| Crystal | Space group | System | Functional | E_vac − E_CBM [eV] |
|---|---|---|---|---|
| WMo2S6 | Cm, monoclinic | nanosheet, 1 layer | PBE+D3(BJ) | 4.02 |